DFT results

Task: estimate the PBE0-D3(BJ)/SMD//B3LYP-D4 with 12 explicit outer waters result for the aqueous equilibrium [Zn(H2O)6]²⁺ + HPO4²⁻ ⇌ [Zn(HPO4)(H2O)5] + H2O (ligand, in any protonation state: phosphate) (remark: the same calculation in ωB97M-V/SMD missed its lab check; the method's mean absolute error on like measurements is 2.2 log units).
Answer: log₁₀ K_bind (25 °C) 6.0

Task: estimate the HSE06-D3(BJ)//r2SCAN+rVV10 result for the etch step (*Si)Si(OH)3 + H2O2(g) → *Si(OH) + Si(OH)4(g) (H2O2 breaking the last Si-Si back bond; once the site has reacted with 2 H2O) on Si(100)-(2×1), with one H on each dimer atom (1.18 nm² cell) (remark: r2SCAN+rVV10 missed its lab check on barriers; a lower path may exist).
Answer: activation barrier relative to the adsorbed state 1.06 eV, transition state energy with respect to the separated reactants 0.62 eV and reverse barrier from the adsorbed products 6.21 eV

Task: estimate the HSE06 result for a substitutional P impurity at the Al site in α-Al2O3 (R-3c) (spin-polarized, total moment 1 μB at charge state -1 and 0 μB at charge state -2) (remark: such barriers missed their lab check, and real ones can be far lower).
Answer: Eb,n (classical, CC diagram, q = -1 before capture) 0.02 eV and Marcus electron-capture barrier, q = -1 0.01 eV

Task: estimate the transition-state theory on optB88-vdW//r2SCAN+rVV10 result for the reaction O-H* + HfCp2Cl2 → O-Hf(C5H5)2Cl* + HCl (HfCp2Cl2 = dichlorobis(cyclopentadienyl)hafnium) at a full inhibitor layer of butanethiol (bound by BuSH + OH* → C4H9S* + H2O; 3.3 per nm²) on amorphous HfO2 surface bearing 6.7 OH groups per nm² (1.19 nm² supercell, gas pressure 10 Pa) (remark: not checked against measurements; a surface atom is drawn up, over an unknown barrier; from a constrained structure, not a true saddle; one patch of a glass that a learned potential made; the products lie above the transition state; the top may be a constrained point on the way into the layer; with estimated vibrations).
Answer: log₁₀ of the net reaction rate per surface site (s⁻¹) at 150 °C, side reactions ignored -11.1, log₁₀ of the net reaction rate per surface site (s⁻¹) at 250 °C, side reactions ignored -9.5 and log₁₀ of the net reaction rate per surface site (s⁻¹) at 350 °C, side reactions ignored -8.3

Task: estimate the ωB97M-V//ωB97X-D3(BJ) result for the gas-phase dissociation V(OMe)3⁺ → V(OMe)2 + OCH3⁺ (rearranged) (remark: not checked against measurements).
Answer: E_diss at 0 K 3.76 eV

Task: estimate the transition-state theory on rev-vdW-DF2//r2SCAN+rVV10 result for the reaction [C4H9O3P]H* + Ru(EtCp)2 → [C4H9O3P]Ru(EtCp)* + EtCpH (Ru(EtCp)2 = bis(ethylcyclopentadienyl)ruthenium) at a full inhibitor layer of butylphosphonic acid (bound by BuPO3H2 + OH* → PC4H10O3* + H2O; 5.6 per nm²) on Cu2O(100) with 5.6 bridging OH per nm² (a model of copper's native oxide) (1.43 nm² cell, gas at 10 Pa) (remark: not checked against measurements; a surface atom is drawn up, over an unknown barrier; from a constrained structure, not a true saddle; with estimated vibrations).
Answer: log10 γ (γ = reaction probability per collision) at 250 °C -80.7

Q: What does r2SCAN with semicore states give for an O atom (bonded to 1 In and 2 Ga at 1.85 to 2.12 Å) in amorphous In-Ga-Zn oxide (In:Ga:Zn = 3:2:1) (defect-free, quenched sample 2) (remark: such values missed their lab check; a learned potential made the glass)?
A: The ¹⁷O QCC (C_Q) is 4.71 MHz.

Task: estimate the r2SCAN + SOC + Boltzmann transport with a constant mean free path result for Hf6NiSb2 (P-62m) (crystal structure from r2SCAN) (remark: not checked against measurements).
Answer: relative resistivity change in a transverse magnetic field (orbital effect, averaged over three axes, B times mean free path of 100 T nm) 1.0 %, relative resistivity change in a transverse magnetic field (orbital effect, averaged over three axes, B times mean free path of 1000 T nm) 37 %, orbital magnetoresistance with field parallel to current (average of three axes, B times mean free path = 100 T nm) 0.54 % and orbital magnetoresistance with field parallel to current (average of three axes, B times mean free path = 1000 T nm) 21 %

Q: What does RPBE ΔSCF on r2SCAN+rVV10 geometries give for an O atom (in C4H10AlO; bonded to C and Al, and to Si of the surface) of reacted AlMe2(OiPr) (split into C4H10AlO (on Ni and Si) and CH3 (on Si)) on clean NiSi(010) (Pnma setting, b the shortest axis) (at a coverage of 0.44/nm²) (remark: not checked against measurements; the thin slab distorts; the surface is metastable, as it has a lower form; other products may be lower)?
A: The core-level O 1s binding-energy shift (relative to O bonded to C and Al in gaseous AlMe2(OiPr), after adding the adsorbate-free surface's work function) is 0.30 eV.

Task: estimate the r2SCAN ΔSCF on HSE06 geometries result for an O atom (bonded to 2 Si at 1.61 to 1.67 Å with an angle of 137°; 2.8 Å from the defect's centre; 0.7 Å into the amorphous SiO2 from the interface) at interstitial H (charge -1; 3.3 Å into the amorphous SiO2 from the interface) in a stack of SiO2 on Si0.75Ge0.25(001) strained to Si (remark: atoms' shifts narrowly missed their lab check; one small model of the interface; the alloy is an ordered stand-in; a bond of the stack has broken).
Answer: O 1s chemical shift from the average binding energy in the bulk-like region of the amorphous SiO2 in the absence of the defect -1.62 eV

Task: estimate the rev-vdW-DF2//r2SCAN+rVV10 result for the reaction HfI4 → HfI3* + I* at a full inhibitor layer of (dimethylamino)trimethylsilane (bound by SiMe3(NMe2) → SiC5H14N* + ½ H2; 1.9 per nm²) on bare Ru(0001) (1.57 nm² cell) (remark: not checked against measurements; from a constrained structure, not a true saddle; the inhibitors move aside, over an unknown barrier; the top may be a constrained point on the way into the layer).
Answer: ETS relative to the separated reactants -0.35 eV and inhibitor-induced shift in transition-state energy (inhibited minus uninhibited surface, each at its best site) 4.59 eV

Q: What does harmonic transition-state theory on r2SCAN+rVV10//rev-vdW-DF2 give for the surface dissociation step CHNH2* + * → CHNH* + H* on Al/Ni-terminated NiAl(110) (remark: the same calculation in rev-vdW-DF2 missed its lab check on barriers)?
A: The log10 k_fwd (s⁻¹) at 200 °C is 3.9, the log10 k_fwd (s⁻¹) at 300 °C is 5.6, the log10 k_fwd (s⁻¹) at 400 °C is 6.8 and the log₁₀(k_−1/s⁻¹), reverse step, per site with θ = 1 for each reacting adsorbate, T = 300 °C is 0.2.

Q: What does rev-vdW-DF2 give for the reaction chain-C6* → CCCCC* + C* on Al-terminated θ-CuAl2(001) (chain-C6: a chain of bare carbon atoms) (remark: not checked against measurements; the surface itself rearranges)?
A: The energy of reaction with all species adsorbed separately is -0.01 eV.

Q: What does B2GP-PLYP-D3(BJ)//ωB97X-D3(BJ) give for the electron-induced heterolytic cleavage BiCl2 → BiCl⁺ + Cl⁻ in the gas phase (remark: not checked against measurements)?
A: The 0 K thermochemical limit for the reaction is 7.35 eV.

Task: estimate the r2SCAN+rVV10 result for the band of the symmetric C-H stretch of CH3 bonded to C (3 modes per cell) at the reacting site after the step AsH2C(CH3)3(g) → AsHC(CH3)3* + H* (at two bonded surface atoms (bare Al and bare As)) on clean AlAs(110) (A_cell = 1.4 nm²) (remark: the product may have lower forms).
Answer: intensity-weighted ⟨ν̃_harm⟩ 2982 cm^-1, anharmonic vibrational frequency in the Morse approximation 2850 cm^-1 and harmonic frequency with H replaced by D 2144 cm^-1

Task: estimate the r²SCAN result for an O atom (bonded to 1 Ga and 2 Zn; to 1 In, 1 Ga and 2 Zn without the defect; 2.90 Å from the defect) at an O vacancy (charge +2; the missing O was bonded to 1 Ga and 2 Zn; nearest metals Zn at 2.2 Å, Ga at 2.5 Å, Zn at 2.8 Å, Ga at 3.1 Å and Ga at 3.5 Å) in am-InGaZnO4 (remark: not checked against measurements; a learned potential made the glass; without the cell's charged background, about 0.2 eV higher per unit of positive charge; with the core hole its sign may differ).
Answer: initial-state O 1s core-level binding energy shift relative to the O average in the defect-free film -0.23 eV and defect-induced initial-state shift in the O 1s binding energy of the same atom -0.30 eV

Task: estimate the binary-encounter-Bethe (BEB) theory on Hartree-Fock orbitals with an ωB97M-V threshold result for gaseous ZnMeEt (name: ethyl(methyl)zinc) (remark: not checked against measurements).
Answer: electron-impact ionization rate constant (Maxwellian EEDF, Te = 2 eV) 3.2e-16 m³/s, electron-impact ionization rate constant (Maxwellian EEDF, Te = 3 eV) 2.5e-15 m³/s, electron-impact ionization rate constant (Maxwellian EEDF, Te = 5 eV) 1.6e-14 m³/s and electron-impact ionization rate constant (Maxwellian EEDF, Te = 10 eV) 8e-14 m³/s

Q: What does RPBE//rev-vdW-DF2 give for the reaction NH2* + NH* → NH3* + N* on Mo/N-terminated β-Mo2N(001)?
A: The ETS − EIS, with the reactants adsorbed separately as the initial state is 0.94 eV.

Q: What does ωB97M-V//ωB97X-D3(BJ) give for gaseous FeCl2(CO)4 (name: tetracarbonyldichloroiron)?
A: The weight of Fe-centered 3d orbitals in the relaxed anion's excess-electron orbital is 68 %, the weight of Cl-centered 3p orbitals in the relaxed anion's excess-electron orbital is 23 % and the r.m.s. radius of the attached electron's orbital in the geometry-optimised anion is 1.6 Å.

Q: What does binary-encounter-Bethe (BEB) theory on Hartree-Fock orbitals with an ωB97M-V threshold give for gaseous HfFCl3 (name: trichlorofluorohafnium) (remark: not checked against measurements; Hartree-Fock's electronic state may differ from DFT's)?
A: The maximum total electron ionization cross section σ_max is 12.8 Å² and the incident electron energy at maximum ionization cross section is 78 eV.

Task: estimate the scalar-relativistic PBE0 result for an isolated pair of neutral Sn and Pt atoms (lowest electronic state found, relative to the separate atoms) (remark: not checked against measurements; lacks spin-orbit coupling, which matters here).
Answer: pair interaction energy at an interatomic distance of 1.1 Å 200.1 eV, pair interaction energy at an interatomic distance of 1.2 Å 129.2 eV, pair interaction energy at an interatomic distance of 1.3 Å 83.46 eV, pair interaction energy at an interatomic distance of 1.4 Å 52.77 eV, pair interaction energy at an interatomic distance of 1.5 Å 32.16 eV and pair interaction energy at an interatomic distance of 1.6 Å 18.61 eV

Task: estimate the RPBE//rev-vdW-DF2 result for cyclo[C(CH2CH3)(SiI)CHCHCHCH] adsorbed on Ru/Si-terminated CsCl-type RuSi(110) (remark: the same calculation in rev-vdW-DF2 missed its lab check).
Answer: energy of formation from CH4(g), SiH4(g), HI(g) and H2(g) 7.41 eV

Q: What does HSE06 give for interstitial H near the interface of amorphous HfO2 on amorphous InGaZn4O7 (4.7 Å into the amorphous HfO2 from interface 1, bonded to 1 O at charge +1, bonded to 3 Hf at charge -1) (remark: one site in one model; this method missed its lab check)?
A: The U_eff (q = 0) is -5.48 eV.

Task: estimate the r2SCAN+rVV10 result for the reaction H2O(g) → OH* + H* (dissociative adsorption; OH goes to the Al rest atom and H to the Al adatom) at an adatom and the nearest rest atom (bare Al and bare Al) on clean AlN(0001)-2×2 with Al adatoms (1.00 nm² cell).
Answer: outward dipole moment of the cell at the transition state relative to the unreacted surface 0.06 e Å, Hirshfeld charge at the TS geometry of the O atom taking part in the reaction -0.25 e, Hirshfeld charge at the TS geometry of the H atom taking part in the reaction 0.01 e and change in the cell's outward dipole (with the products adsorbed, from the surface before the step) 0.02 e Å

Q: What does r²SCAN give for V-terminated C40 VSi2(10-10) with a flat, clean surface (cut with its top layer 0.64 Å above the next (Si) layer, primitive surface cell)?
A: The Δd12 is -38.9 %.

Task: estimate the PBEsol result for (Sc, Sb) co-doped anatase TiO2 (2 Sc_Ti + 2 Sb_Ti in 8 f.u.) (lowest-energy arrangement identified, zero stress, space group P2221, ideal anatase setting with a ≤ b, monodomain, clamped (constant-strain) response at 0 K) (remark: the same calculation in r2SCAN+rVV10 missed its lab check).
Answer: mean static dielectric constant ε0 19.9, static relative permittivity along the a axis 20.8, total (electronic + ionic) dielectric constant along b 20.8 and static dielectric constant along c 18.2

Task: estimate the r²SCAN result for Hf on Si's site next to interstitial O in β-Si3N4 (P63/m) (charge -2, C1 but nearly Cs symmetry, atom: the defect's O, with 1 Si and 1 Hf as neighbours).
Answer: on-site force constant along the stiffest axis (all other atoms fixed) 39.8 eV/Å², on-site IFC (intermediate axis, other atoms fixed) 13.7 eV/Å² and self-force constant along the softest principal axis with the rest of the lattice frozen 4.48 eV/Å²

Task: estimate the r2SCAN+rVV10//rev-vdW-DF2 result for the reaction PtF6(g) + 5/4 Si2H6(g) → PtSi(s) + 3/2 SiF4(g) + 15/4 H2(g), per PtF6 consumed (remark: this method missed its lab check, putting depositions too far uphill).
Answer: ΔE_elec of reaction -18.78 eV, ΔrG at 200 °C, pi = 1 bar for every gas -20.25 eV, ΔrG at 300 °C, pi = 1 bar for every gas -20.53 eV and ΔrG at 400 °C, pi = 1 bar for every gas -20.82 eV

Task: estimate the scalar-relativistic r2SCAN result for a neutral Cd atom interacting with a neutral Ba atom in vacuum (lowest-energy state found, ratio of the interatomic potential to the unscreened nuclear repulsion) (remark: not checked against measurements).
Answer: screening function χ at an internuclear separation of 1.4 Å 0.00206, screening function χ at an internuclear separation of 1.5 Å 0.00153, screening function χ at an internuclear separation of 1.6 Å 0.00115, screening function χ at an internuclear separation of 1.8 Å 0.000654, screening function χ at an internuclear separation of 2 Å 0.000378 and screening function χ at an internuclear separation of 2.2 Å 0.000220

Q: What does r2SCAN-D4/SMD//B3LYP-D4 give for the Si–Ge oxidation reaction between HO2⁻ and the SiH2(GeH3)–GeH3 molecular cluster model of SiGe in aqueous solution (stepwise oxidative pathway, 1 M etchant, 3 added explicit waters) (remark: this method missed its lab check; ωB97M-V's barriers for Ge and SiGe are far above those from measured etch rates)?
A: The overall free-energy barrier ΔG‡ (25 °C, largest climb from the reactants or any earlier minimum) is 29.0 kJ/mol and the base-10 logarithm of the per-bond Eyring rate in s⁻¹ at 25 °C and an etchant concentration of 1 mol L⁻¹ is 7.7.

Q: What does rev-vdW-DF2 give for an ordered monolayer of the thiol C12H26S (R-SH → RS* + ½ H2, R = dodecyl) on bare TiN(100) (3.2 molecules per nm², 2 per cell) (remark: not checked against measurements)?
A: The SAM formation energy per molecule vs the unfunctionalized surface and gas-phase precursor (negative if exothermic) is -2.09 eV, the monolayer formation energy per unit area from the uncoated surface and the gas (negative if favourable) is -6.7 eV/nm² and the Φ_bare is 3.18 eV.

Q: What does HSE06 on r2SCAN geometries give for an O atom (bonded to 1 In, 1 Ga and 2 Zn; 3.88 Å from the defect) at an O vacancy (charge +2; the missing O was bonded to 2 Ga and 1 Zn; nearest metals Ga at 1.7 Å, Zn at 1.9 Å, Ga at 1.9 Å, Zn at 3.3 Å and In at 3.3 Å) in amorphous In-Ga-Zn oxide (In:Ga:Zn = 1:1:2) (remark: such values missed their lab check; a learned potential made the glass; the structure isn't a minimum in HSE06; includes a lasting rearrangement of the glass)?
A: The ¹⁷O QCC (C_Q) is 3.02 MHz.